PBEsol run on single Ru adatom at the triangular-microfacet B-type step edge of Ru(0001), In-substituted at every third edge site (remark: the adatom is metastable, as it's lower once it enters or rearranges the surface; functionals disagree on its spin; the added element's arrangement is assumed) finished: distance to the nearest Ru atom (at the step's foot) = 2.47 Å, Bader charge (at the step's foot) = -0.06 e, magnitude of its Hirshfeld spin moment (at the step's foot) = 0.00 μB